Computed values

amorphous Ge-Te-S-Se (30 at.% Te, 19 at.% S and 14 at.% Se, balance Ge)
functional: r2SCAN+rVV10
remark: a learned potential made the glass; this method failed its lab check; its conductivities tend to be low
Allen-Feldman thermal conductivity (600 K): 0.145 W/(m K)

amorphous Se-As (8 at.% As, balance Se)
functional: r2SCAN with HSE06's shift
remark: a learned potential made the glass; this method failed a lab check: Tauc gap, between like materials
computed Tauc gap: 1.482 eV

Co-Fe-B glass (36 at.% Fe and 14 at.% B, balance Co)
functional: DFT (r2SCAN)
remark: a learned potential made the glass
density: 8.06 g/cm³

amorphous silicon germanium aluminum oxide (Si₀.₅₆Ge₀.₂₄Al₀.₂O₁.₉)
functional: r2SCAN+rVV10
remark: a learned potential made the glass; this method failed its lab check; its conductivities tend to be low
Allen-Feldman thermal conductivity at 300 K: 0.726 W/(m K)
thermal diffusivity at 300 K: 0.409 mm²/s